Simulation summary

GdZn₂Al₂ (Fmmm) was studied in r2SCAN, where its cell volume per atom equals 18 Å^3/atom. Sc3SiC (Pm-3m) was studied in LDA, where its νH equals 0.189. Within PBEsol, As replacing Fe in MnFe₂Si (Fm-3m) (sublattice concentration 1/16) is found to have a density of states within about 0.4 eV of the Fermi energy of 0.833 states/eV per atom, a spin polarization ratio near the Fermi energy of 71.40 %, a total spin moment ms of the cell of 27 μB and a highest spin magnetic moment among all atomic sites of 2.438 μB. Within r2SCAN, a neutral Te vacancy (site 3 of 3) in Cd7ZnSe5Te3 (P3m1) (48-atom cell) is found to have an average outward relaxation of the first-neighbor shell around the defect of -0.396 angstrom and a max. displacement of host atoms of 0.710 angstrom. Within PBEsol, MnRhCoZn (F-43m) is found to have an elastic stiffness constant C12 of 197.2 GPa, an elastic stiffness constant C44 of 138.1 GPa, a highest spin magnetic moment among all atomic sites of 2.674 μB and a νH of 0.360. A neutral Mn-on-Sc antisite defect in ScMnPt₂ (P4/mmm) (supercell of 32 atoms) was studied in PBEsol, where its density of states within about 0.4 eV of the Fermi energy equals 0.497 states/eV per atom, its spin polarization ratio near the Fermi energy equals -60.03 %, its total spin moment ms of the cell equals 36.23 μB and its highest spin magnetic moment among all atomic sites equals 3.933 μB. Within SevenNet-0 (machine-learned potential), CrMnIrSi (F-43m) is found to have a cell volume per atom of 13 Å^3/atom. Within PBEsol, CoNi₂Ga₆ (P-3m1) is found to have a cell volume per atom of 15 Å^3/atom. Ge substituting for Bi (next to 1 Sb and 5 Se) in Bi3SbSe3 (P21/m) (1 in 12) was studied in MACE-MPA-0 (machine-learned potential), where its substitutional energy equals 0.5 eV. Within BEEF-vdW, the (11-20) surface of SrMnTeO6 (P312) (10.2 Å film) is found to have an ionization potential of 6.0 eV. AgGa6Sn (P4/mmm) was studied in r2SCAN, where its density of states within about 0.4 eV of the Fermi energy equals 0.346 states/eV per atom. A two-dimensional structure of BSe (R3m) (N = 2 layers) was studied in r2SCAN+D3(BJ), where its CBM effective mass equals 0.31 mₑ. Ti₇WCu₈ (Amm2) was studied in HSE06, where its density of states within about 0.4 eV of the Fermi energy equals 0.433 states/eV per atom. Within PET-OMat-S (machine-learned potential), Mg₂Sc₂MnS₆ (C2/m) (remark: without LO-TO splitting) is found to have a highest Γ-point phonon frequency of 322 cm⁻¹. In₈Sn₃ (C2/m) was studied in r2SCAN, where its a-axis lattice constant equals 10.93 angstrom, its lattice parameter b equals 4.825 angstrom, its c-axis length equals 11.38 angstrom, its ρ equals 7.231 g/cc, its average nearest-neighbor distance ⟨dNN⟩ equals 3.274 angstrom and its conventional-cell β equals 102.5 degrees. A (010)-oriented surface of Y₂BiSbO₈ (Cmmm) (10.8 Å slab) was studied in r2SCAN, where its ionization potential equals 7.1 eV. Pt replacing Au in Zr₂AuAg (I4/mmm) (sublattice concentration 1/8) was studied in PBEsol, where its density of states within about 0.4 eV of the Fermi energy equals 0.931 states/eV per atom. Within LDA, Sb replacing Se (next to 1 Ta and 2 W) in a sheet of TaWS₂Se₂ (sublattice concentration 1/12) (remark: doubtful) is found to have a work function φ of 5.9 eV. A neutral Te monovacancy (site 2 of 2) in CaMo₆Te₆ (P-6) (26-atom cell, μi = μi(pure element)) was studied in r2SCAN, where its formation enthalpy equals 2.6 eV. Ba replacing Hf (12-fold site) in Hf₅Te₄ (I4/m) (sublattice concentration 1/15) was studied in r2SCAN, where its a-axis lattice constant equals 10.93 angstrom, its c-axis length equals 3.731 angstrom, its doped-site bond distance d_avg, averaged over the 12 nearest neighbours equals 3.236 angstrom and its volume change per atom equals 2.330 %. Within mTASK, a neutral Sb monovacancy (6-fold site) in a sheet of ScBiSb₂Se₆ (supercell of 20 atoms) (remark: doubtful) is found to have a work function φ of 5.9 eV. Ag₁₀FeCu₅ (I4mm) (far configuration) was studied in PBEsol, where its density of states within about 0.4 eV of the Fermi energy equals 0.485 states/eV per atom, its spin polarization ratio near the Fermi energy equals -41.01 %, its total spin moment ms of the cell equals 5.773 μB and its highest spin magnetic moment among all atomic sites equals 2.970 μB. Ti replacing Mo (site 1 of 2) in NbMo₅Ir₂ (P-4m2) (sublattice concentration 1/20) was studied in r2SCAN+rVV10, where its density of states within about 0.4 eV of the Fermi energy equals 0.953 states/eV per atom. NaGeBiTe3 (Cm) was studied in r2SCAN, where its cell volume per atom equals 31 Å^3/atom. Mn₂AuC (R-3m) was studied in r2SCAN, where its density of states within about 0.2 eV of the Fermi energy equals 0.380 states/eV per atom, its average electron speed at the Fermi level equals 4.109 10⁵ m/s, its spin polarization ratio near the Fermi energy equals -54.09 % and its highest spin magnetic moment among all atomic sites equals 2.828 μB. MnAu6Ag2 (C2/m) was studied in PBEsol, where its a-axis lattice constant equals 9.110 angstrom, its lattice parameter b equals 3.999 angstrom, its c-axis length equals 8.655 angstrom, its ρ equals 16.14 g/cc, its average nearest-neighbor distance ⟨dNN⟩ equals 2.828 angstrom and its conventional-cell β equals 108.6 degrees. Within r2SCAN+SOC, Ti2Pt3Zn2 (R-3m) is found to have a density of states within about 0.2 eV of the Fermi energy of 0.509 states/eV per atom. The (100) surface of LuFe4Ge2 (P42/mnm) (7.0 Å film) was studied in PBEsol, where its density of states within about 0.2 eV of the Fermi energy equals 0.898 states/eV per atom, its spin polarization ratio near the Fermi energy equals -14.84 % and its highest spin magnetic moment among all atomic sites equals 2.030 μB. Within HSE06, La replacing Sr in cubic perovskite SrSiO₃ (sublattice concentration 1/8) (remark: doubtful) is found to have a total spin moment ms of the cell of 0.000 μB and a highest spin magnetic moment among all atomic sites of 0.000 μB. Within r2SCAN, a (100)-oriented surface of Pd₅Au (C2/m) (11.3 Å slab) is found to have an average nearest-neighbor distance ⟨dNN⟩ of 2.770 angstrom, a separation of the film's two opposite outermost atomic planes of 9.263 angstrom and a min. internuclear distance of 2.756 angstrom. ordered Sn₀.₁₈₇₅Ge₀.₁₈₇₅Si₀.₆₂₅ (Cm) was studied in HSE06, where its calculated widest gap in the density of states around EF equals 0.572 eV and its calculated energy gap between occupied and unoccupied states equals 0.572 eV. Within PBEsol, Ag replacing In (next to 4 Au, 3 Sb and 3 Sn) in Au₄In₃SnSb₄ (Cm) (sublattice concentration 1/9) is found to have a density of states within about 0.4 eV of the Fermi energy of 0.356 states/eV per atom.